First-principles data

At the GGA-PBEsol level, triclinic TiAlBr<sub>2</sub>Cl<sub>4</sub> [P-1] (remark: doubtful: the cells may differ in a second way, such as a distortion that only some of them made, so their differences needn't come from the stated change) shows an E<sub>mix</sub> (ref. TiAlBr<sub>6</sub> and TiAlCl<sub>6</sub>, both R-3) of 9.608 meV per atom.